First-principles data

Tl3GaO4Cl4 (Fmm2, no. 42) was studied in r2SCAN+D3(BJ), where its hole mass (harmonic mean over directions) equals 1.882 m_e, its highest zone-centre vibration of the computed cell equals 628.4 cm⁻¹ and its energy of mixing from TlOCl and GaOCl in the Pmmn structure equals 25.45 meV/atom.
Within PBEsol, the lithium thallium iodide Li2TlI3 (P-4m2, no. 115) is found to have a hole mass (harmonic mean over directions) of 0.825 m_e, a shear modulus (Hill average) of 5.95 GPa, a Young's modulus (Hill average) of 16.10 GPa, an elastic constant C11 of 31.02 GPa and an elastic constant C12 of 9.56 GPa.
the strontium silver fluoride SrAg6F8 (R-3, no. 148) was studied in LDA, where its hole mass (harmonic mean over directions) equals 4.118 m_e.
krypton dichloride (P42/mnm, no. 136) was studied in rVV10 (remark: doubtful), where its hole mass (harmonic mean over directions) equals 7.048 m_e.
Within vdW-DF2, CsKMg2As2 (P4mm) is found to have a hole mass (harmonic mean over directions) of 0.656 m_e.
Within optB86b-vdW, ScGeSbS4 (R3m, no. 160) is found to have a hole mass (harmonic mean over directions) of 0.871 m_e.
Within r2SCAN, InCdBiBr2Cl4 (C2) is found to have a hole mass (harmonic mean over directions) of 0.825 m_e, a highest zone-centre vibration of the computed cell of 226.1 cm⁻¹ and an energy of mixing from InCdBiCl6 and InCdBiBr6 in the P312 structure of -0.252 meV/atom.
scandium niobate (F-43m, no. 216) was studied in PBEsol (remark: doubtful), where its hole mass (harmonic mean over directions) equals 1.816 m_e.
Within PBEsol, the tin platinum oxide SnPtO4 (P2/m, no. 10) is found to have a hole mass (harmonic mean over directions) of 1.930 m_e, a shear modulus (Hill average) of 89.81 GPa, a Young's modulus (Hill average) of 233.4 GPa, a Poisson's ratio (Hill average) of 0.299 and a longitudinal speed of sound in a polycrystal of 5.866 km/s.
the yttrium rhodium hydride YRhH6 (R-3m, no. 166) was studied in PBEsol+U+SOC, where its hole mass (harmonic mean over directions) equals 0.221 m_e.
Within PBEsol, Pb4Sn2SeSTe4 (Cm) (remark: doubtful: the gap is so narrow that the bands may be inverted) is found to have a hole mass (harmonic mean over directions) of 0.073 m_e.
ordered RbNaS0.5Te0.5 (P4mm, no. 99) was studied in PBEsol (remark: doubtful), where its hole mass (harmonic mean over directions) equals 1.051 m_e.
Within mBEEF, Na2ZnSiS4 (I-4, no. 82) is found to have a hole mass (harmonic mean over directions) of 1.618 m_e.
Within PBEsol, the potassium sodium scandium selenide K2NaSc3Se6 (Cm, no. 8) (remark: doubtful) is found to have a hole mass (harmonic mean over directions) of 0.412 m_e.
the francium sodium hydride Fr2NaH3 (I4/mmm, no. 139) was studied in TASK, where its hole mass (harmonic mean over directions) equals 3.453 m_e.
Within PBEsol, the cesium silver sulfide CsAgS (P63/mmc, no. 194) is found to have a hole mass (harmonic mean over directions) of 0.181 m_e, a shear modulus (Hill average) of 19.53 GPa, a Young's modulus (Hill average) of 49.75 GPa, an elastic constant C11 of 80.98 GPa and an elastic constant C12 of 36.92 GPa.